Calculations on Sr3Ti2SnO9 (space group P4/mmm) (-1.2% uniaxial strain along [100]) with DFT (PBE) (remark: doubtful) yield a hole effective mass (harmonic mean over directions) of 1.184 m_e.
With r2SCAN meta-GGA, we obtain for a 2D slab of Sn2NBr an effective mass of electrons of 0.29 m_e.
With r2SCAN meta-GGA, we obtain for TiP2S6 (space group No. 43) a ΔH_f of -0.73 eV per atom.
Calculations on Pd2HgAg (space group No. 12) with DFT (PBEsol) yield an atomic volume of 16.3 Å3/atom.